When an O atom (bonded to H and C; donating an H bond to O) of intact adsorbed acetic acid on dried amorphous SiO2 surface with strained, exposed Si and a free OH density of 1.4 nm⁻² (adsorbate coverage of 0.69 per nm²) is calculated with r2SCAN on r2SCAN+rVV10 geometries (remark: one small patch, and a learned potential made the glass; the surface is metastable, as it has a lower form; at best metastable, as a reacted form is lower), the O Bader charge (ground state) is -1.23 e, the atoms-in-molecules (AIM) charge on O with the core vacancy present and its charge counted is -0.71 e and the number of electrons gained by the adsorbate on core-hole formation from Bader analysis, which overestimates the charge transfer is 0.16.

We ran r2SCAN on r2SCAN+rVV10 geometries on a surface O atom (bonded to 2 Zn, and to Al of the adsorbate; 1.5 Å below the adsorbate-free surface's top heavy atom) beside the adsorbed product of the step AlMe2* → AlMe* + Me* (earlier: AlMe3 monomer dissociates at its bond to Me) on bare a-InGaZnO4 surface (adsorbate coverage of 0.86 per nm²) (remark: one small patch, and a learned potential made the glass; the product may have lower forms) and found that its O Bader charge (ground state) is -1.44 e and its atoms-in-molecules (AIM) charge on O with the core vacancy present and its charge counted is -0.86 e.